Calculated properties

O vacancy near the interface of amorphous HfO<sub>2</sub> on monolayer WSe<sub>2</sub>, 2.0 angstroms inside the HfO<sub>2</sub> (amorphous) from interface 1 by HISS (remark: one site in one model; a metastable level in HSE06; the same calculation in HSE06 missed its lab check) -> ε(+1/0) − E<sub>VBM</sub> (monolayer WSe<sub>2</sub>) 1.72 eV